Computed values

formula	symmetry	system	functional	remark	result
monoclinic Cu₂CdSiTeSe₃	Cm	-	DFT (r2SCAN)	-	theoretical density 5.53 g/cm3; decomposition energy (negative if stable) 21 meV per atom; cohesive energy 3.32 eV/atom
rhombohedral In₃Te₂Se₂	R3̄m	-	r2SCAN+rVV10	-	bulk modulus B0 35 GPa
orthorhombic Hf₄GaN₂	Cmcm	dilute Ge solute	DFT (r2SCAN)	-	heat of solution of germanium on the nitrogen sublattice 1.08 eV; enthalpy of solution of Ge substituting for N at the solubility limit 2.36 eV; Ge_N defect relaxation volume ΔV_rel 18.7 Å^3
rhombohedral AlSbO₃	R3m	-	DFT (LDA)	-	average volume per atom 10.9 Å³ per atom
cubic MgPd₂Sb	Fm3̄m	(110) facet	r2SCAN+rVV10	-	electron work function 4.35 eV
orthorhombic AuHgZn₂As₂Br₂	Pmma	-	hybrid DFT (HSE06)	-	calculated energy gap 0.00 eV
BaSrNi	C2/m	-	DFT (r2SCAN)	the magnetic order is undecided	highest magnetic moment on any atom 0.40 Bohr magnetons; magnetization 0.00 T; magnitude of the spin polarisation of the Fermi-level density of states 0.00 %; energy of the lowest non-ferromagnetic order relative to the ferromagnetic state -4 meV per magnetic atom
hexagonal ZrMoC₂	P6₃/mmc	-	DFT (r2SCAN)	-	calculated energy gap 0.00 eV
Ca2Eu2In2N	I41/amd	(112) surface	DFT (r2SCAN)	-	γ_surf 0.77 J/m^2
rhombohedral yttrium monochloride (YCl)	R3̄m	-	DFT (r2SCAN)	the magnetic order is undecided	net magnetization 0.43 Bohr magnetons per atom
Nb5Ge3	I4/mcm	(111) surface	DFT (r2SCAN)	-	electron work function 4.18 eV
AgIn3P2Te2	P-4m2	interstitial Cu	r2SCAN+rVV10	with one Ag atom pushed out of its site, may include the filling of a band, with the framework broken	binding energy of a single interstitial Cu atom -1.29 eV